Calculated properties

PBEsol ΔSCF on r2SCAN+rVV10 geometries predicts that a surface O atom (bonded to Si, and to Ru of the adsorbate; 0.5 Å below the adsorbate-free surface's top heavy atom) beside the adsorbed product of the step O-Ru(C5H5)(CO)2* + H2O → O-Ru(OH)(CO)2* + CpH (earlier: RuCpEt(CO)2 binds at O-H and loses Et as C2H6) on α-cristobalite SiO2(101) with 4.9 single silanols per nm² (coverage 0.61 per nm²) (remark: its lab check passed, but had no case like this; the product may have lower forms) has a core-level O 1s binding energy (from the vacuum level of the adsorbate-free surface, calibrated to one measured line) of 536.48 eV and a core-level O 1s binding-energy shift (relative to the substrate's own line) of -1.47 eV.